When arsenic incorporated on the oxygen sublattice (AsO) in wurtzite zinc oxide (charge 0, spin 1/2, about Cs symmetry, nucleus: O with 4 Zn at 1.97 to 1.98 Å, 3.21 Å from the atom with the most spin) is calculated with DD-PBE0 on HSE06 geometries, the isotropic ¹⁷O hyperfine coupling a is -28.6 MHz, the axial ¹⁷O hyperfine coupling b (A∥ = a + 2b) is -9.50 MHz, the quadrupole coupling eQVzz/h of ¹⁷O is -0.98 MHz and the net spin on the atom (in its Voronoi cell) is 0.062 electrons.
We ran r2SCAN+rVV10 on a β-Ga2O3(100) slab in vacuum (6 cation layers, bulk space group C2/m) (indexed on a 12.2 × 3.0 × 5.8 Å cell, 2×1 cell, with 2 × (O replaced by 2 F) on each face per 35 Å² cell) (remark: not checked against measurements) and found that its mean bond length of F bound to 1 cation (at the surface) is 1.74 Å, its mean Bader charge of F bound to 1 cation (at the surface) is -0.70 e, its mean bond length of F bound to 2 cations (at the surface) is 1.92 Å, its mean Bader charge of F bound to 2 cations (at the surface) is -0.75 e, its mean bond length of O bound to 3 cations (at the surface) is 1.85 Å and its mean Bader charge of O bound to 3 cations (at the surface) is -1.27 e.
We ran DFT-r2SCAN on an O vacancy with added 2 F near the interface of amorphous Al2O3 on amorphous In3GaZn2O8 (0.4 Å into the amorphous Al2O3 from interface 1) (remark: one site in one model; a lower structure may be missing; not checked against measurements) and found that its binding energy (positive if bound) relative to 2 separate atoms of interstitial F 4.8 Å into the amorphous Al2O3 (Fermi level at the VBM of amorphous In3GaZn2O8) is 1.06 eV, its binding energy (positive if bound) relative to 2 separate atoms of interstitial F 4.8 Å into the amorphous Al2O3 (Fermi level at mid-gap of amorphous In3GaZn2O8) is 1.06 eV and its binding energy (positive if bound) relative to 2 separate atoms of interstitial F 4.8 Å into the amorphous Al2O3 (Fermi level at the CBM of amorphous In3GaZn2O8) is 1.06 eV.
We ran harmonic transition-state theory on optB88-vdW//rev-vdW-DF2 on the acac-release step BH2OC(CH3)(CHC(CH3)(O))* ⟶ acac* + BH2* at the Mo(110) surface (acac: acetylacetonate) (remark: the same calculation in rev-vdW-DF2 missed its lab check on barriers) and found that its log10 of the forward rate constant in s⁻¹ (200 °C) is 8.8, its log10 of the forward rate constant in s⁻¹ (300 °C) is 9.7, its log10 of the forward rate constant in s⁻¹ (400 °C) is 10.3, its log10 of the backward rate constant in s⁻¹ (300 °C, per site at unit coverages) is 3.9 and its log10 of the reaction probability per collision from the gas (300 °C) is 0.0.
We ran PBEsol + dilute-defect thermodynamics on a lanthanum vacancy (VLa) in LaSi2 (lanthanum disilicide) [I41/amd] (remark: the same calculation in r2SCAN missed its lab check on diffusion in compounds) and found that its effective (Arrhenius) formation energy at 300 °C (stoichiometric crystal) is 0.91 eV, its effective (Arrhenius) formation energy at 300 °C (0.2 at.% excess La) is 2.97 eV and its effective (Arrhenius) formation energy at 300 °C (0.2 at.% excess Si) is 0.14 eV.
When HfO2:(Sc,Nb) in the polar Pca2₁ phase, on 6.25% and 6.25% of cation sites respectively (stress-free, one quasi-random Hf28Sc2Nb2O64 cell, single domain, axis 1 the long one and 3 along the polarization as counted from fluorite) is calculated with r2SCAN+rVV10 (remark: not checked against measurements), the piezoelectric constant d33 is -1.9 pm/V, the piezoelectric constant d31 is -3.1 pm/V, the piezoelectric constant d32 is -1.9 pm/V, the piezoelectric constant d15 is -2.8 pm/V, the piezoelectric constant d24 is 6.9 pm/V and the piezoelectric constant d33,f of a clamped film (along c) is -3.46 pm/V.
When antisite ruthenium on the aluminum sublattice (RuAl) in Ru2Al3 [I4/mmm] (the 4e Al site) is calculated with RPBE (remark: it's magnetic in only some functionals), the local magnetic moment of the Ru defect atom along the cell's is 0.00 μB.
When the loosely packed step along the [11-2] direction on the (111) facet of Al (aluminum) [Fm-3m] (unreconstructed, one layer high) is calculated with r2SCAN+rVV10 on rescaled PBEsol geometries (remark: not checked against measurements; not resolved from the numerical error), the step-step repulsion coefficient A (in an energy per length of A/w² for terraces of width w) is 57 meV Å.
We ran DFT-HSE06 on a copper interstitial (Cu_i) in rutile magnesium fluoride [P42/mnm] and found that its distance from the Cu atom to its nearest neighbour, F (charge +2) is 1.83 Å, its distance from the Cu atom to its nearest neighbour, F (charge +1) is 1.91 Å and its distance from the Cu atom to its nearest neighbour, F (charge -1) is 2.39 Å.
When a surface Si atom (bonded to 3 Si, and to C of the adsorbate; 1.9 Å below the adsorbate-free surface's top heavy atom) beside reacted AlMe2(OiPr) (split into C4H10AlClO (with Cl from the slab, with no bond to the surface) and CH3 (on Si)) on 2×1-reconstructed Si(100) slab with both atoms of every dimer singly Cl-terminated (coverage 0.85 per nm²) is calculated with r2SCAN+rVV10 (remark: other products may be lower), the shortest bond length Si-Si is 2.36 Å, the longest bond length Si-Si is 2.41 Å and the bond length Si-C (to the adsorbate) is 1.88 Å.
When wurtzite GaN with Sc on 16.7% of the cation sites, with the dopants confined to every second basal plane (stress-free, Ga40Sc8N48 cell, uniform polarization reversal through the layered hexagonal structure) is calculated with DFT (LDA), the spontaneous polarization (half the charge switched along c) is 128.8 μC/cm².
We ran PBE0-D3(BJ)//ωB97X-D3(BJ) on electron-impact ion-pair formation from gas-phase CaI2 giving CaI⁺ and I⁻ (remark: not checked against measurements) and found that its thermochemical threshold energy at 0 K is 6.65 eV.
We ran DFT-PBEsol on the band of the O-H stretch of hydrogen-bonded OH bonded to Si (one mode per cell) at the reacting site after the step O-H* + O-SiMe2(NMe2)* → (O)2SiMe2* + HNMe2 (earlier: SiMe2(NMe2)2 binds at O-H and loses NMe2 as HNMe2) on OH-terminated amorphous SiO2 (4.1 OH nm⁻²) (1.5 nm² cell) (remark: such values missed their lab check in r2SCAN+rVV10; one small patch, and a learned potential made the glass; the product may have lower forms) and found that its harmonic wavenumber is 3317 cm-1.
When a surface Ga atom (bonded to 3 O, and to C of the adsorbate; 1.0 Å below the adsorbate-free surface's top heavy atom) beside reacted GaMe3 (split into C2H6Ga (on O) and CH3 (on Ga)) on amorphous InGaZnO4 surface at a coverage of 6.9 OH per nm² (coverage 0.86 per nm²) is calculated with HSE06 ΔSCF on r2SCAN+rVV10 geometries (remark: its lab check passed, but had no case like this; one small patch, and a learned potential made the glass; the surface is metastable, as it has a lower form; other products may be lower), the core-level Ga 2p3/2 binding-energy shift (relative to the substrate's own line) is -0.02 eV.
We ran LC-ωPBE-D3(BJ)/SMD//B3LYP-D4 on Si(CH3)(OH)2–OSiH3 + NH3 (aqueous Si–O cleavage, low-k organosilicate cluster model) (3 further explicit waters, etchant at 1 mol/L, associative path) (remark: this method missed its lab check) and found that its Gibbs energy of the reactant complex relative to the separated reactants (25 °C) is 27.3 kJ/mol, its Gibbs energy of the first transition state relative to the separated reactants (Si-N forms, 25 °C) is 63.9 kJ/mol, its Gibbs energy of the intermediate relative to the separated reactants (adduct, 25 °C) is 56.7 kJ/mol, its Gibbs energy of the second transition state relative to the separated reactants (Si-O breaks, 25 °C) is 112.4 kJ/mol and its Gibbs energy of the product complex relative to the separated reactants (25 °C) is 82.7 kJ/mol.
When S on P's site in zinc-blende BP [F-43m] (charge +1) is calculated with DFT-r2SCAN, the on-site force constant of S (in any direction) is 17.8 eV/Å².